formula	space group	system	method	remark	result
layered NbLiO2	-	lead replacing niobium (Pb(Nb)), 1 out of 8	vdW-DF2	doubtful: it includes the strain energy of another functional's geometry	ΔE_sub 7.64 eV
Al4GaBP6	#8	-	hybrid DFT (HSE06)	-	enthalpy of formation -0.52 eV/atom
InAgSe2	#166	copper replacing silver (Cu(Ag)), 1 out of 7	vdW-DF	-	D(E) averaged from about 0.4 eV below to about 0.4 eV above EF 0.369 states/eV per atom
Y6ZnSe5	C2/m	(010) surface, 18.2 Å film	r2SCAN+SOC	-	electron work function 2.64 eV
In2Al3As5	Cm	(010) surface, 8.3 Å film	DFT-LDA	doubtful: it includes the strain energy of another functional's geometry	γ_surf 0.77 J m-2
BaMg2As2	I4/mmm	(100) surface, 17.2 Å film	LAK	-	VBM depth below vacuum 4.00 eV
Sc6SiSe5	-	(010) film, about 12 Å thick ({110} on the underlying cubic axes)	DFT (PBEsol)	-	electron work function 3.14 eV
Ni3La2Si2(110) surface	#12	slab thickness = 10.4 Å	SCAN+rVV10	doubtful: it includes the strain energy of another functional's geometry	γ_surf 1.50 J m-2